First-principles data

Q: What does transition-state theory on ωB97M-V//r2SCAN+rVV10 give for the reaction AsH3(g) + CH3* → AsH2* + CH4(g) (exchange with a surface group; the molecule's H atom bonds to the surface group's C atom, and the rest of the molecule stays on the surface) at a surface Ga atom at the trench's edge on otherwise clean GaAs(001)-β2(2×4) surface (H adsorbed on a neighbouring As atom, 2.55 nm² slab cell) (remark: not checked against measurements)?
A: The log10 of the rate of crossing the barrier in s⁻¹ (from the gas at 1 Torr, per free site, 400 °C) is -4.3, the log10 of the rate of crossing the barrier in s⁻¹ (from the gas at 1 Torr, per free site, 550 °C) is -3.1, the log10 of the rate of crossing the barrier in s⁻¹ (from the gas at 1 Torr, per free site, 700 °C) is -2.2, the log10 of the rate constant of crossing the barrier in s⁻¹ (from the adsorbed state, 400 °C) is 1.6, the log10 of the rate constant of crossing the barrier in s⁻¹ (from the adsorbed state, 550 °C) is 3.5 and the log10 of the rate constant of crossing the barrier in s⁻¹ (from the adsorbed state, 700 °C) is 4.8.

Task: estimate the transition-state theory on HSE06-D3(BJ)//r2SCAN+rVV10 with a ωB97M-V cluster correction result for the etch step (*C)3Si• + PF5(g) → (*C)3SiF + PF4(g) (the dangling bond taking F from PF5) on H/4H-SiC(0001) at a coverage of one H on every surface Si site (in-plane cell area of 0.98 nm²) (remark: r2SCAN+rVV10 missed its lab check on barriers; on the hexagonally stacked one of this polytype's two terraces; semilocal DFT tends to lower or remove radicals' barriers).
Answer: log10 of the rate of crossing the barrier in s⁻¹ (from the gas at 1 Torr, per free site, 25 °C) -10.2, log10 of the rate of crossing the barrier in s⁻¹ (from the gas at 1 Torr, per free site, 250 °C) -4.7, log10 of the rate of crossing the barrier in s⁻¹ (from the gas at 1 Torr, per free site, 600 °C) -1.5, log10 of the rate constant of crossing the barrier in s⁻¹ (from the adsorbed state, 25 °C) -2.7 and log10 of the rate constant of crossing the barrier in s⁻¹ (from the adsorbed state, 250 °C) 3.9

Task: estimate the transition-state theory on r2SCAN+rVV10 result for the reaction NH3(g) → NH2* + H* (dissociative adsorption; NH2 goes to the Ge atom and H to the Sn atom) at the two atoms of one dimer (bare Ge and bare Sn) on clean Ge(001)-2×1 (2.56 nm² cell) (remark: this method missed its lab check on barriers).
Answer: log10 of the rate of crossing the barrier in s⁻¹ (from the gas at 1 Torr, per free site, 300 °C) -1.5, log10 of the rate of crossing the barrier in s⁻¹ (from the gas at 1 Torr, per free site, 400 °C) -1.0, log10 of the rate of crossing the barrier in s⁻¹ (from the gas at 1 Torr, per free site, 500 °C) -0.5, log10 of the rate constant of crossing the barrier in s⁻¹ (from the adsorbed state, 300 °C) -1.2, log10 of the rate constant of crossing the barrier in s⁻¹ (from the adsorbed state, 400 °C) 0.8 and log10 of the rate constant of crossing the barrier in s⁻¹ (from the adsorbed state, 500 °C) 2.4

Q: What does transition-state theory on HSE06-D3(BJ)//r2SCAN+rVV10 with a ωB97M-V cluster correction give for the reaction O-WCl4* + H2 → O-WHCl3* + HCl (co-reactant's ligand exchange; following O-H* + WCl5 → O-WCl4* + HCl; the grafted W is bonded to one O and one OH of the surface) on hydroxylated (101) surface of α-cristobalite SiO2, 4.9 OH nm⁻², all single silanols (surface supercell of 1.63 nm²) (remark: r2SCAN+rVV10 missed its lab check on barriers)?
A: The log10 of the rate of crossing the barrier in s⁻¹ (from the gas at 1 Torr, per free site, 100 °C) is -9.8, the log10 of the rate of crossing the barrier in s⁻¹ (from the gas at 1 Torr, per free site, 200 °C) is -6.7, the log10 of the rate of crossing the barrier in s⁻¹ (from the gas at 1 Torr, per free site, 300 °C) is -4.8 and the log10 of the rate of crossing the barrier in s⁻¹ (from the gas at 1 Torr, per free site, 400 °C) is -3.4.

Q: What does transition-state theory on HSE06-D3(BJ)//r2SCAN+rVV10 with a ωB97M-V cluster correction give for the etch step (*Si)2(*SiF)SiF + Cl2(g) → (*Si)2SiClF + *SiClF (Cl2 breaking the Si-Si dimer bond) on (2×1) Si(100) with one fluorine atom chemisorbed on each atom of the surface dimers (in-plane cell area of 1.18 nm²) (remark: r2SCAN+rVV10 missed its lab check on barriers; a lower path may exist; for an etchant aimed at that atom, though a free one may go elsewhere)?
A: The log10 of the rate of crossing the barrier in s⁻¹ (from the gas at 1 Torr, per free site, 25 °C) is -8.3, the log10 of the rate of crossing the barrier in s⁻¹ (from the gas at 1 Torr, per free site, 250 °C) is -3.7, the log10 of the rate of crossing the barrier in s⁻¹ (from the gas at 1 Torr, per free site, 600 °C) is -1.1, the log10 of the rate constant of crossing the barrier in s⁻¹ (from the adsorbed state, 25 °C) is -1.7 and the log10 of the rate constant of crossing the barrier in s⁻¹ (from the adsorbed state, 250 °C) is 4.1.

Q: What does transition-state theory on rev-vdW-DF2//r2SCAN+rVV10 give for the reaction O-H* + Si2Cl6 → O-Si(SiCl3)Cl2* + HCl (first ligand exchange; SiCl3 = trichlorosilyl) on Si0.5Ge0.5(100) with OH-terminated Si and H-terminated Ge on every dimer, on alternate sides of the row (surface supercell of 1.22 nm²) (remark: r2SCAN+rVV10 missed its lab check on barriers; one random arrangement of the alloy)?
A: The log10 of the rate of crossing the barrier in s⁻¹ (from the gas at 1 Torr, per free site, 100 °C) is -1.9, the log10 of the rate of crossing the barrier in s⁻¹ (from the gas at 1 Torr, per free site, 200 °C) is -1.7, the log10 of the rate of crossing the barrier in s⁻¹ (from the gas at 1 Torr, per free site, 300 °C) is -1.5, the log10 of the rate of crossing the barrier in s⁻¹ (from the gas at 1 Torr, per free site, 400 °C) is -1.4, the log10 of the rate constant of crossing the barrier in s⁻¹ (from the adsorbed state, 100 °C) is 5.2 and the log10 of the rate constant of crossing the barrier in s⁻¹ (from the adsorbed state, 200 °C) is 6.6.

Q: What does transition-state theory on r2SCAN+rVV10 give for the etch step (*N)SiF3 + HF(g) → *NH + SiF4(g) (HF breaking the last Si-N back bond; once the site has reacted with 2 HF; the site also has a dative bond to *NH2) on β-Si3N4(10-10) with 4.5 NH2 and 4.5 NH per nm² (1.32 nm² cell) (remark: this method missed its lab check on barriers)?
A: The log10 of the rate of crossing the barrier in s⁻¹ (from the gas at 1 Torr, per free site, 250 °C) is -0.5, the log10 of the rate of crossing the barrier in s⁻¹ (from the gas at 1 Torr, per free site, 600 °C) is 0.6, the log10 of the rate constant of crossing the barrier in s⁻¹ (from the adsorbed state, 25 °C) is -5.7, the log10 of the rate constant of crossing the barrier in s⁻¹ (from the adsorbed state, 250 °C) is 2.0 and the log10 of the rate constant of crossing the barrier in s⁻¹ (from the adsorbed state, 600 °C) is 6.2.

Q: What does transition-state theory on r2SCAN+rVV10 give for the reaction SiCl4(g) → SiCl3* + Cl* (dissociative adsorption) at the two atoms of one dimer (bare Ge and bare Ge) on otherwise Cl-passivated Ge(001)-2×1 surface (surface supercell of 2.56 nm²) (remark: this method missed its lab check on barriers)?
A: The log10 of the rate of crossing the barrier in s⁻¹ (from the gas at 1 Torr, per free site, 300 °C) is -1.9, the log10 of the rate of crossing the barrier in s⁻¹ (from the gas at 1 Torr, per free site, 400 °C) is -1.4, the log10 of the rate of crossing the barrier in s⁻¹ (from the gas at 1 Torr, per free site, 500 °C) is -1.0, the log10 of the rate constant of crossing the barrier in s⁻¹ (from the adsorbed state, 300 °C) is 4.2, the log10 of the rate constant of crossing the barrier in s⁻¹ (from the adsorbed state, 400 °C) is 5.3 and the log10 of the rate constant of crossing the barrier in s⁻¹ (from the adsorbed state, 500 °C) is 6.2.

Q: What does transition-state theory on rev-vdW-DF2//r2SCAN+rVV10 give for the ligand transfer F* + HI → I* + HF, which hands I to the added Zr atom (originally bonded to 6 F) on (100) surface of β-ZrF4 with one ZrF4 unit added (cell area 1.54 nm²) (remark: r2SCAN+rVV10 missed its lab check on barriers; the products lie above the transition state)?
A: The log10 of the rate of crossing the barrier in s⁻¹ (from the gas at 1 Torr, per free site, 150 °C) is 0.5, the log10 of the rate of crossing the barrier in s⁻¹ (from the gas at 1 Torr, per free site, 250 °C) is 0.8, the log10 of the rate of crossing the barrier in s⁻¹ (from the gas at 1 Torr, per free site, 350 °C) is 1.0, the log10 of the rate constant of crossing the barrier in s⁻¹ (from the adsorbed state, 150 °C) is 8.3, the log10 of the rate constant of crossing the barrier in s⁻¹ (from the adsorbed state, 250 °C) is 9.0 and the log10 of the rate constant of crossing the barrier in s⁻¹ (from the adsorbed state, 350 °C) is 9.5.

Task: estimate the transition-state theory on HSE06-D3(BJ)//r2SCAN+rVV10 result for the ligand transfer O* + SOF2 → O-SOF* + F*, which hands F to a top Mo atom (originally bonded to 6 O) on adsorbate-free α-MoO3(010) (cell area 1.29 nm²) (remark: not checked against measurements; the slab may be too thin).
Answer: log10 of the rate of crossing the barrier in s⁻¹ (from the gas at 1 Torr, per free site, 150 °C) -20.9, log10 of the rate of crossing the barrier in s⁻¹ (from the gas at 1 Torr, per free site, 250 °C) -16.7, log10 of the rate of crossing the barrier in s⁻¹ (from the gas at 1 Torr, per free site, 350 °C) -13.8, log10 of the rate constant of crossing the barrier in s⁻¹ (from the adsorbed state, 150 °C) -11.5, log10 of the rate constant of crossing the barrier in s⁻¹ (from the adsorbed state, 250 °C) -7.0 and log10 of the rate constant of crossing the barrier in s⁻¹ (from the adsorbed state, 350 °C) -4.0

Q: What does transition-state theory on rev-vdW-DF2//r2SCAN+rVV10 give for the reaction O-H* + WF6 → O-WF5* + HF (first ligand exchange) on hydroxylated (110) face of rutile SnO2 with 4.7 terminal OH and 4.7 bridging OH per nm² (surface supercell of 1.29 nm²) (remark: r2SCAN+rVV10 missed its lab check on barriers; sensitive to the slab's thickness; the products lie above the transition state)?
A: The log10 of the rate of crossing the barrier in s⁻¹ (from the gas at 1 Torr, per free site, 100 °C) is 2.1, the log10 of the rate of crossing the barrier in s⁻¹ (from the gas at 1 Torr, per free site, 200 °C) is 1.8, the log10 of the rate of crossing the barrier in s⁻¹ (from the gas at 1 Torr, per free site, 300 °C) is 1.7, the log10 of the rate of crossing the barrier in s⁻¹ (from the gas at 1 Torr, per free site, 400 °C) is 1.6, the log10 of the rate constant of crossing the barrier in s⁻¹ (from an intermediate, 100 °C) is 4.4 and the log10 of the rate constant of crossing the barrier in s⁻¹ (from an intermediate, 200 °C) is 6.4.

Task: estimate the transition-state theory on r2SCAN+rVV10 result for the ligand transfer F* + TiCl4 → Cl* + TiFCl3, which hands Cl to a top Al atom (originally bonded to 5 F) on amorphous AlF3 (cell area 1.39 nm²) (remark: this method missed its lab check on barriers; a lower path may exist; one site of one small amorphous model; the barrier may be largely the molecule's release from another site; the products lie above the transition state).
Answer: log10 of the rate of crossing the barrier in s⁻¹ (from the gas at 1 Torr, per free site, 150 °C) 1.0, log10 of the rate of crossing the barrier in s⁻¹ (from the gas at 1 Torr, per free site, 250 °C) 1.0, log10 of the rate of crossing the barrier in s⁻¹ (from the gas at 1 Torr, per free site, 350 °C) 1.0, log10 of the rate constant of crossing the barrier in s⁻¹ (from the adsorbed state, 150 °C) 3.3, log10 of the rate constant of crossing the barrier in s⁻¹ (from the adsorbed state, 250 °C) 5.0 and log10 of the rate constant of crossing the barrier in s⁻¹ (from the adsorbed state, 350 °C) 6.2

Task: estimate the transition-state theory on r2SCAN+rVV10 result for the ligand transfer F* + AlH(CH3)2 → H* + AlF(CH3)2, which hands H to a top Al atom (originally bonded to 3 O and 3 F) on F-terminated α-Al2O3(0001) (15.3 F/nm²) (cell area 1.37 nm²) (remark: this method missed its lab check on barriers; a lower path may exist).
Answer: log10 of the rate of crossing the barrier in s⁻¹ (from the gas at 1 Torr, per free site, 150 °C) -15.5, log10 of the rate of crossing the barrier in s⁻¹ (from the gas at 1 Torr, per free site, 250 °C) -12.4, log10 of the rate of crossing the barrier in s⁻¹ (from the gas at 1 Torr, per free site, 350 °C) -10.3, log10 of the rate constant of crossing the barrier in s⁻¹ (from the adsorbed state, 150 °C) -7.6, log10 of the rate constant of crossing the barrier in s⁻¹ (from the adsorbed state, 250 °C) -3.8 and log10 of the rate constant of crossing the barrier in s⁻¹ (from the adsorbed state, 350 °C) -1.2

Q: What does transition-state theory on ωB97M-V//r2SCAN+rVV10 give for the reaction Si2H6(g) → SiH3* + SiH3* (dissociative adsorption; SiH3 goes to the Sb atom and SiH3 to the Al atom) at two bonded surface atoms (bare Al and bare Sb) on clean (110) face of AlSb (surface supercell of 1.61 nm²) (remark: r2SCAN+rVV10 missed its lab check on barriers)?
A: The log10 of the rate of crossing the barrier in s⁻¹ (from the gas at 1 Torr, per free site, 400 °C) is -5.3, the log10 of the rate of crossing the barrier in s⁻¹ (from the gas at 1 Torr, per free site, 550 °C) is -4.0, the log10 of the rate of crossing the barrier in s⁻¹ (from the gas at 1 Torr, per free site, 700 °C) is -3.0, the log10 of the rate constant of crossing the barrier in s⁻¹ (from the adsorbed state, 400 °C) is 0.5, the log10 of the rate constant of crossing the barrier in s⁻¹ (from the adsorbed state, 550 °C) is 2.7 and the log10 of the rate constant of crossing the barrier in s⁻¹ (from the adsorbed state, 700 °C) is 4.2.

Task: estimate the transition-state theory on RPBE//r2SCAN+rVV10 result for the ligand transfer F* + SiHCl(CH3)2 → H* + SiFCl(CH3)2, which hands H to a top La atom (originally bonded to 9 F) on LaF3(0001) slab (cell area 1.33 nm²) (remark: r2SCAN+rVV10 missed its lab check on barriers; a higher saddle may lie on the way; a lower path may exist; the barrier may be largely the molecule's release from another site; the saddle covers only a later part of the step).
Answer: log10 of the rate of crossing the barrier in s⁻¹ (from the gas at 1 Torr, per free site, 150 °C) -18.6, log10 of the rate of crossing the barrier in s⁻¹ (from the gas at 1 Torr, per free site, 250 °C) -15.1 and log10 of the rate of crossing the barrier in s⁻¹ (from the gas at 1 Torr, per free site, 350 °C) -12.7

Task: estimate the transition-state theory on RPBE//r2SCAN+rVV10 result for the reaction N2H4(g) → NH2* + NH2* (dissociative adsorption; NH2 goes to the N atom and NH2 to the In atom) at two bonded surface atoms (bare In and bare N) on clean (11-20) face of InN (surface supercell of 1.40 nm²) (remark: r2SCAN+rVV10 missed its lab check on barriers; a higher saddle may lie on the way).
Answer: log10 of the rate of crossing the barrier in s⁻¹ (from the gas at 1 Torr, per free site, 550 °C) -10.3, log10 of the rate of crossing the barrier in s⁻¹ (from the gas at 1 Torr, per free site, 700 °C) -8.4, log10 of the rate constant of crossing the barrier in s⁻¹ (from the adsorbed state, 400 °C) -8.3, log10 of the rate constant of crossing the barrier in s⁻¹ (from the adsorbed state, 550 °C) -4.2 and log10 of the rate constant of crossing the barrier in s⁻¹ (from the adsorbed state, 700 °C) -1.3

Task: estimate the transition-state theory on rev-vdW-DF2//r2SCAN+rVV10 result for the reaction AlMe3 → AlMe2* + Me* (dissociative adsorption) on uncovered Ag(111) surface (surface supercell of 1.15 nm²) (remark: r2SCAN+rVV10 missed its lab check on barriers).
Answer: log10 of the rate of crossing the barrier in s⁻¹ (from the gas at 1 Torr, per free site, 100 °C) -0.7, log10 of the rate of crossing the barrier in s⁻¹ (from the gas at 1 Torr, per free site, 200 °C) -0.3, log10 of the rate of crossing the barrier in s⁻¹ (from the gas at 1 Torr, per free site, 300 °C) 0.0, log10 of the rate of crossing the barrier in s⁻¹ (from the gas at 1 Torr, per free site, 400 °C) 0.2, log10 of the rate constant of crossing the barrier in s⁻¹ (from the adsorbed state, 100 °C) 3.8 and log10 of the rate constant of crossing the barrier in s⁻¹ (from the adsorbed state, 200 °C) 5.8

Task: estimate the transition-state theory on RPBE//r2SCAN+rVV10 result for the etch step HCl(g) → Cl (on 1 Ti) + H (on 1 O), with the surface's Ti-F formed (HCl splitting its H-Cl bond, starting over Ti and O) on fluorinated anatase TiO2(001) with 4.7 terminal F per nm² (cell area 1.28 nm²) (remark: not checked against measurements).
Answer: log10 of the rate of crossing the barrier in s⁻¹ (from the gas at 1 Torr, per free site, 25 °C) -7.5, log10 of the rate of crossing the barrier in s⁻¹ (from the gas at 1 Torr, per free site, 250 °C) -3.0 and log10 of the rate of crossing the barrier in s⁻¹ (from the gas at 1 Torr, per free site, 600 °C) -0.4

Q: What does transition-state theory on RPBE//r2SCAN+rVV10 give for the reaction PH3(g) → PH2* + H* (dissociative adsorption; PH2 goes to the In atom and H to the Sb atom) at two bonded surface atoms (bare In and bare Sb) on clean InSb(110) (1.80 nm² cell) (remark: r2SCAN+rVV10 missed its lab check on barriers)?
A: The log10 of the rate of crossing the barrier in s⁻¹ (from the gas at 1 Torr, per free site, 300 °C) is -9.1, the log10 of the rate of crossing the barrier in s⁻¹ (from the gas at 1 Torr, per free site, 400 °C) is -7.4 and the log10 of the rate of crossing the barrier in s⁻¹ (from the gas at 1 Torr, per free site, 500 °C) is -6.0.

Q: What does transition-state theory on RPBE//r2SCAN+rVV10 give for the reaction O-GaMe2* + O → O-GaOMe* + Me (ligand's substitution by a radical; following O-H* + GaMe3 → O-GaMe2* + CH4; the grafted Ga is bonded to one O and one OH of the surface) on hydroxylated (010) surface of β-Ga2O3 with terminal and bridging OH densities of 5.8 and 5.8 nm⁻², respectively (surface supercell of 1.37 nm²) (remark: not checked against measurements; a lower path may exist)?
A: The log10 of the rate of crossing the barrier in s⁻¹ (from the gas at 1 Torr, per free site, 100 °C) is 3.4, the log10 of the rate of crossing the barrier in s⁻¹ (from the gas at 1 Torr, per free site, 200 °C) is 3.5, the log10 of the rate of crossing the barrier in s⁻¹ (from the gas at 1 Torr, per free site, 300 °C) is 3.7, the log10 of the rate of crossing the barrier in s⁻¹ (from the gas at 1 Torr, per free site, 400 °C) is 3.8, the log10 of the rate constant of crossing the barrier in s⁻¹ (from the adsorbed state, 100 °C) is 8.2 and the log10 of the rate constant of crossing the barrier in s⁻¹ (from the adsorbed state, 200 °C) is 9.2.

Task: estimate the transition-state theory on rev-vdW-DF2//r2SCAN+rVV10 result for the etch step (*NH)2(*O)Si(OH) + HCl(g) → (*NH)2(*O)SiCl + H2O(g) (HCl replacing OH) on amorphous Si2N2O with NH2, OH and NH surface densities of 1.7, 3.4 and 3.4 nm⁻², respectively (attack on the 1.62 Å bond of the Si with pre-reaction bonds to O (1.62, 1.66 Å) and N (1.70, 1.73 Å), in a cell of 1.18 nm²) (remark: r2SCAN+rVV10 missed its lab check on barriers; its edge-sharing tetrahedra may be unusually reactive; one patch of a glass that a learned potential made; one site of one small amorphous model; the surface is metastable, as it has a lower form).
Answer: log10 of the rate of crossing the barrier in s⁻¹ (from the gas at 1 Torr, per free site, 250 °C) -6.1 and log10 of the rate of crossing the barrier in s⁻¹ (from the gas at 1 Torr, per free site, 600 °C) -2.5

Q: What does transition-state theory on HSE06-D3(BJ)//r2SCAN+rVV10 give for the reaction WF6 → WF5* + F* (dissociative adsorption) on pristine InP(110) surface (surface supercell of 1.47 nm²) (remark: r2SCAN+rVV10 missed its lab check on barriers)?
A: The log10 of the rate of crossing the barrier in s⁻¹ (from the gas at 1 Torr, per free site, 100 °C) is 1.5, the log10 of the rate of crossing the barrier in s⁻¹ (from the gas at 1 Torr, per free site, 200 °C) is 1.4, the log10 of the rate of crossing the barrier in s⁻¹ (from the gas at 1 Torr, per free site, 300 °C) is 1.5, the log10 of the rate of crossing the barrier in s⁻¹ (from the gas at 1 Torr, per free site, 400 °C) is 1.5, the log10 of the rate constant of crossing the barrier in s⁻¹ (from the adsorbed state, 100 °C) is 2.4 and the log10 of the rate constant of crossing the barrier in s⁻¹ (from the adsorbed state, 200 °C) is 4.6.

Q: What does transition-state theory on r2SCAN+rVV10 give for the etch step CHF3(g) → CHF2 (on 1 O) + F (on 1 Ga), with the surface's O-Ga parted (CHF3 breaking its C-F bond) on bare amorphous InGaZnO4 (1.16 nm² cell) (remark: not checked against measurements; a lower path may exist; one patch of a glass that a learned potential made)?
A: The log10 of the rate of crossing the barrier in s⁻¹ (from the gas at 1 Torr, per free site, 250 °C) is -9.1, the log10 of the rate of crossing the barrier in s⁻¹ (from the gas at 1 Torr, per free site, 600 °C) is -4.3, the log10 of the rate constant of crossing the barrier in s⁻¹ (from the adsorbed state, 25 °C) is -18.9, the log10 of the rate constant of crossing the barrier in s⁻¹ (from the adsorbed state, 250 °C) is -5.2 and the log10 of the rate constant of crossing the barrier in s⁻¹ (from the adsorbed state, 600 °C) is 2.1.